Calculations on CaCdSi₂N₄ in I-4, tetragonal with r²SCAN+D4 yield an electron effective mass of 0.34 m_e.
Calculations on Cs₂K₂Mg₄SbP₃ in I4mm, tetragonal with mTASK yield an electron effective mass of 0.45 m_e.
Calculations on CsKIn2Cl6 in R3 with GGA-PBEsol yield an electron effective mass of 0.43 m_e.
Calculations on In2SrF4 in I4/mmm with DFT-LDA yield an electron effective mass of 0.39 m_e.
With r²SCAN, we obtain for SbGa3Se4S2 in Cm an electron effective mass of 0.71 m_e.
Calculations on In₅GaAs₃PSb₂ in P1, triclinic with HISS yield an electron effective mass of 0.05 m_e.
Calculations on BaAl₂S₄ in I422, tetragonal with r²SCAN yield an electron effective mass of 0.64 m_e.
Calculations on Bi₄Se₃STe₂ in Pm, monoclinic with HSE06+D3(BJ) yield an electron effective mass of 0.15 m_e.
Calculations on Na₂HgGeSSe₃ in Cm, monoclinic with r²SCAN yield an electron effective mass of 0.17 m_e.
Calculations on Rb2AsPSe6 in Imm2 with r²SCAN yield an electron effective mass of 0.38 m_e.
Calculations on SrGa₂O₄ in Fd-3m, cubic with GGA-PBEsol yield an electron effective mass of 0.28 m_e.
With TASK, we obtain for BaSr₃C₈ in C2, monoclinic an electron effective mass of 0.56 m_e.